Calculated properties

orthorhombic ZrGeO4 (zirconium germanate) (Cmmm) by PBEsol on HSE06 bands + spin-orbit coupling -> directionally averaged electron mobility at room temperature 197.5 cm²/(V s)
cubic TiPtSi (F-43m), 3 GPa by PBEsol on HSE06 bands + spin-orbit coupling -> directionally averaged electron mobility at room temperature 265.3 cm²/(V s), μp at room temperature (isotropic average) 66.49 cm²/(V s)